## Zr4N4Cl3Br, neutral Br-on-Cl antisite (site 2 of 2) in a sheet, 36-atom cell
HSE03 results
theoretical widest gap near the Fermi level: 2.706 eV
theoretical gap between filled and empty levels: 2.706 eV

## Mg1 S4 Zn3 (P3m1), (11-20) surface, 7.7 Å film
RPBE results
ionization energy: 6.21 eV

## WC-type MoP, (11-20) surface, 8.0 Å film
PBEsol results
work function: 4.57 eV

## Ce1 Co1 Fe1 Ge2 (I-4m2), (100) surface, 4.0 Å film
PBEsol results
remark: doubtful
work function: 4.32 eV